Formula	System	Method	Remark	Result
reaction Mo(CH2CHCH2)Cp(CO)2* → Mo(cyclo[CCHCHCHCH])(CH2CHCH2)(CO)2* + H* on Mo(321)	-	optB88-vdW//rev-vdW-DF2	the same calculation in rev-vdW-DF2 missed its lab check; a lower path, on which other bonds change too, may exist; the barrier may be far too high, as the path may not begin at the reactant's lowest pose	E_TS − E_IS, with the adsorbed reactant as initial state 1.87 eV; TS energy vs. gas-phase reactant -3.31 eV
conversion of surface-bound H2 to 2 H adatoms on the Ir(111) facet with an EtCp surface density of 1.2 per nm²	slab cell with a surface area of 1.61 nm²	rev-vdW-DF2	this method missed its lab check on clean surfaces' barriers; the saddle is mainly another motion than the bond's breaking	E_TS − E_IS, with the adsorbed reactant as initial state 0.14 eV; reverse reaction barrier with respect to separately adsorbed products 0.74 eV; TS energy vs. gas-phase reactant 0.05 eV